Calculated properties

With HSE06, we obtain for triclinic Cd16MnSi15N32 (space group P1, #1) a theoretical band gap of 1.88 eV.
Calculations on rhombohedral perovskite LaCuO3 with HSEsol yield a theoretical band gap of 1.74 eV.
With G0W0 with spin-orbit coupling, we obtain for monoclinic YSb7(PO4)8 (space group Cm, #8) a theoretical band gap of 6.17 eV.
Calculations on hexagonal alpha-Al2S3 (no spin) with r2SCAN yield a theoretical band gap of 3.42 eV. When Al2S3 (α, P61) is measured, the band gap is 4.1 eV (300 K).
Calculations on chalcopyrite CdGeP2 with G0W0 with spin-orbit coupling yield a theoretical band gap of 1.64 eV. Experimentally, it has a band gap of 1.72 eV (chalcopyrite).
With r2SCAN, we obtain for elpasolite Cs2NaGdCl6 a theoretical band gap of 4.37 eV.
Calculations on monoclinic PbHg2I6 (space group C2/c, #15) with HSE06 yield a theoretical band gap of 2.48 eV.
With r2SCAN+rVV10, we obtain for tetragonal CaZr3N4 (space group I4/mmm, #139) a theoretical band gap of 0.00 eV.